First-principles data

1. Hg3ZnSe2Te2 [#160]: r2SCAN meta-GGA ΔEf -0.29 eV atom⁻¹
2. La3Pt3InGaSn [#6]: r2SCAN meta-GGA mean Sn–neighbor distance (12 nearest neighbors) 3.213 angstrom, mean Ga–neighbor distance (12 nearest neighbors) 3.145 angstrom
3. (110) Ru3GeSi2 surface [#123], 4.2 Å thick layer: HSE06 hybrid DFT calculated band gap 0.00 eV
4. RbKSrCr2O8 [#160]: HSE06 hybrid DFT volume 15.8 Å³/atom
5. Ba3Au4 [#71]: GGA-PBEsol (remark: without LO-TO splitting) highest optical phonon frequency at Γ 118 cm⁻¹
6. Sr4Ir3PtSi4 [#121]: optPBE-vdW (remark: doubtful: it includes the strain energy of another functional's geometry) ΔH_mix relative to SrIrSi (P4/nmm) and SrPtSi (P4/nmm) -5.128 meV per atom
7. SrNi4Cu8 [#12], nickel-site cobalt, 1 out of 8: GGA-PBEsol unit-cell parameter a 9.601 angstrom, length of lattice vector b 8.370 angstrom, cell parameter along the c axis 4.711 angstrom, average bond length at the dopant site (10 nearest neighbors) 2.449 angstrom, relative change in volume per atom 0.118 %
8. indium niobate [#13], indium-site aluminum, 1 out of 4: DFT-LDA (remark: doubtful: it includes the strain energy of another functional's geometry) substitution energy E_sub -3.32 eV
9. Hf3Zr3In [P63/m], neutral B interstitial, 28-atom cell: GGA-PBEsol average DOS within approximately ±0.4 eV of the Fermi level 0.968 states/eV per atom
10. ZrW2O8 [P-3m1], sheet, 2 layers: r²SCAN+D3(BJ) CBM depth below vacuum 5.30 eV
11. Cr3Si-type Ti3Pt, platinum-site zinc, 1 out of 8: r²SCAN+D3(BJ)+SOC substitution energy E_sub 2.23 eV
12. antimony telluride [#164], two-dimensional structure, N = 3 layers: HISS CBM depth below vacuum 4.21 eV
13. MgCu2SiS4 [Pmn21], Lu substituting for Mg, 1 in 4: HSE06 hybrid DFT calculated largest eigenvalue gap in the neighborhood of the Fermi level 2.566 eV, calculated highest occupied to lowest unoccupied eigenvalue gap 0.384 eV, net μ_spin per cell 1 Bohr magnetons, largest local spin magnetic moment μ_spin 0.269 Bohr magnetons; vs observed: undoped MgCu2SiS4 (orthorhombic, Pmn21): band gap = 3.2 eV
14. (100) PdNiSn surface [#11], 7.7 Å thick layer: GGA-PBEsol electron work function 4.50 eV
15. LiCaAs, (001) slab, approx. thickness 8 Å, Ba instead of the outermost Ca: r2SCAN meta-GGA calculated minimum direct energy gap 0.642 eV
16. Fr2PtH2 [#139], platinum-site palladium, 1 out of 5: GGA-PBEsol substitution energy E_sub 0.25 eV
17. Y6Ge2SbSe3 [#2], neutral antimony-on-yttrium antisite (next to 1 Ge, 2 Sb and 3 Se), cell size N_atoms = 36: HSE06 hybrid DFT average DOS within approximately ±0.4 eV of the Fermi level 0.184 states/eV per atom
18. (010) BaAg2VS4 surface [#23], 3.5 Å thick layer: EV93 ionization potential (IP) 4.14 eV
19. Mg3Ru [I4/mmm], (100) surface, 8.2 Å film: r2SCAN meta-GGA average DOS within approximately ±0.2 eV of the Fermi level 0.661 states/eV per atom
20. KNa2VO4 [#121]: CAM-B3LYP calculated largest eigenvalue gap in the neighborhood of the Fermi level 8.902 eV, calculated highest occupied to lowest unoccupied eigenvalue gap 8.902 eV
21. (11-20) MgHg2ZnS4 surface [#160], 8.0 Å thick layer: r2SCAN meta-GGA calculated minimum direct energy gap 1.913 eV
22. NbRh [Pmma], (110) surface, 6.5 Å film: r2SCAN meta-GGA nearest-neighbor distance averaged over all atoms 2.610 angstrom, film thickness (nucleus to nucleus) 5.435 angstrom, min. internuclear distance 2.568 angstrom
23. YNi2Cu [#166]: r2SCAN meta-GGA unit-cell parameter a 4.054 angstrom, cell parameter along the c axis 13.43 angstrom, density ρ 7.031 g/cm^3, nearest-neighbor distance averaged over all atoms 2.450 angstrom, min. internuclear distance 2.379 angstrom
24. Rb4RhO4 [#12]: GGA-PBEsol volume 20.8 Å³/atom
25. MgCd5SeTe5 [#6], tellurium-site sulfur (site 1 of 5), 1 out of 10: GGA-PBEsol substitution energy E_sub -0.38 eV
26. MoSiC2 [#115]: rSCAN average DOS within approximately ±0.4 eV of the Fermi level 0.630 states/eV per atom
27. LiMnSb [P4/nmm]: HISS calculated largest eigenvalue gap in the neighborhood of the Fermi level 1.489 eV, calculated highest occupied to lowest unoccupied eigenvalue gap 1.489 eV, largest local spin magnetic moment μ_spin 4.592 Bohr magnetons
28. TaW2ReSe8 [#25]: r²SCAN+D3(BJ) (remark: doubtful: the cells may be in different spin or electronic states, so their differences needn't come from the stated change) average DOS within approximately ±0.4 eV of the Fermi level 0.338 states/eV per atom, Hill shear modulus 38.32 GPa, Hill Young's modulus EH 92.57 GPa
29. (010) RhPt2Ge4 surface [#12], 8.4 Å thick layer: WC electron work function 4.42 eV
30. CaAl2Si2-type BaMg2As2: r²SCAN+rVV10 ΔEf -1.15 eV atom⁻¹
31. MgZr4InC2 [#187], indium-site silicon, 1 out of 4: GGA-PBEsol average DOS within approximately ±0.4 eV of the Fermi level 0.549 states/eV per atom
32. Nb2ZrVB3 [#8]: GGA-PBEsol volume 13.3 Å³/atom